- Ge6SeTe5 (space group Cm), neutral Ge vacancy (site 2 of 6), 36-atom cell, from the pure elements: PBEsol formation enthalpy 0.50 eV
- rutile HfO₂, (100) surface plane, thickness t = 9.6 Å: HSE06@PBE ionisation energy 8.95 eV
- LaNi₂P₂ (space group I4/mmm): r2SCAN density of states within about 0.4 eV of the Fermi energy 0.431 states/eV per atom
- InGaAsSb (space group R3m), (11-20) surface plane, thickness t = 8.8 Å: PBE average nearest-neighbour interatomic distance 2.603 Å, geometric slab thickness excluding atomic radii 7.751 Å, shortest interatomic contact 2.503 Å